{"compound": "tetragonal FeTiN2", "space_group": "I4_1/amd, No. 141", "method": "r2SCAN meta-GGA", "E_f [eV/atom]": -1.0}
{"compound": "cubic Na2Te", "space_group": "Fm-3m, No. 225", "method": "HSE06 hybrid DFT", "theoretical lowest direct bandgap [eV]": 2.93}
{"compound": "Mn2FePt4Ga", "space_group": "I4/mmm", "method": "r2SCAN meta-GGA", "E_f [eV/atom]": -0.6}
{"compound": "hcp Os", "method": "r2SCAN meta-GGA", "E_f [eV/atom]": 0.0}